We ran r2SCAN+rVV10 on C10H14AuF3N5O2P in P-1 and found that its first-neighbor distance r(N–H) is 1.01 Å, its first-neighbor distance r(C–H) is 1.09 Å, its first-neighbor distance r(C–O) is 1.24 Å, its first-neighbor distance r(C–N) is 1.33 Å, its first-neighbor distance r(C–F) is 1.34 Å and its first-neighbor distance r(C–P) is 1.81 Å. We ran r2SCAN+U+rVV10 on MnNa₃K₃Br₈ in R-3m and found that its first-neighbor distance r(Mn–Br) is 2.74 Å, its first-neighbor distance r(Na–Br) is 2.96 Å and its first-neighbor distance r(K–Br) is 3.21 Å. We ran r2SCAN+rVV10 on Y₂CeK₃Se₆ in C2/m and found that its first-neighbor distance r(Y–Se) is 2.89 Å, its first-neighbor distance r(Ce–Se) is 2.97 Å and its first-neighbor distance r(K–Se) is 3.24 Å. When V₂O₃F in Cmcm is calculated with r2SCAN+U, the first-neighbor distance r(V–O) is 1.73 Å and the first-neighbor distance r(V–F) is 1.98 Å. We ran r²SCAN on Y4PtAu3 in Pmm2 and found that its first-neighbor distance r(Y–Pt) is 2.88 Å and its first-neighbor distance r(Y–Au) is 2.96 Å. When GaIrSr in P4/nmm is calculated with r²SCAN, the first-neighbor distance r(Ir–Ga) is 2.52 Å and the first-neighbor distance r(Sr–Ir) is 3.16 Å. When NaCmNb₄O₁₂ in I4/mmm is calculated with r²SCAN, the first-neighbor distance r(Nb–O) is 1.92 Å, the minimum Cm–O interatomic distance is 2.62 Å and the first-neighbor distance r(Na–O) is 2.70 Å. When AlY₂Li₃S₆ in C2/m is calculated with r²SCAN, the first-neighbor distance r(Al–S) is 2.47 Å, the first-neighbor distance r(Li–S) is 2.55 Å and the first-neighbor distance r(Y–S) is 2.71 Å.